Computed values

compound & symmetry & theory & width of the hyperbolic region [eV] & mean imaginary part of the interband dielectric function from 800 to 2500 nm \\
\hline
Au2RhMg5 & No. 55 & r²SCAN & 0.00 & 57 \\
Zn6PdRh5 & No. 65 & r²SCAN & 0.00 & 17 \\
TmPtAl & Pnma & r²SCAN & 0.00 & 37 \\
TaHfC2 & No. 166 & r²SCAN & 0.00 & 12 \\
ZnIrLa2 & No. 11 & r²SCAN & 0.00 & 38 \\
GaZnCu2La & No. 119 & r²SCAN & 0.00 & 48 \\
ZrPtZn3 & P21/m & r²SCAN & 0.00 & 34 \\
CuY4TeSe2 & No. 10 & r2SCAN+rVV10 & 0.00 & 23 \\
Mo3VNb & No. 63 & r²SCAN & 0.00 & 42 \\
Hf4C3S & No. 194 & r²SCAN & 0.00 & 35 \\
SnPd4Ca2Sb3 & No. 115 & r²SCAN & 0.00 & 29 \\
Pt4MgGe2 & No. 136 & r²SCAN & 0.00 & 35 \\
PdSnTe3 & P21/m & r2SCAN+rVV10 & 0.00 & 32 \\
AgZn15 & P-6m2 & r²SCAN & 0.00 & 37 \\
Ti5As3N & No. 193 & r²SCAN & 0.00 & 41 \\
Au3Sr2As & No. 69 & r²SCAN & 0.12 & 19 \\
ZnPdSc & No. 107 & r²SCAN & 0.00 & 19 \\
Zn4Cu3Ca2 & No. 69 & r²SCAN & 0.00 & 48 \\
CaCuIn4 & Cmcm & r²SCAN & 0.00 & 61 \\
Mg6Ir5Cu & Cmmm & r²SCAN & 0.00 & 35 \\
InCu5Ba & No. 119 & r²SCAN & 0.00 & 45 \\
AlAuSr2 & No. 11 & r²SCAN & 0.00 & 25 \\
Zn5Pd2Ba & No. 71 & r²SCAN & 0.00 & 52 \\
AlMo2V3 & No. 123 & r²SCAN & 0.00 & 55 \\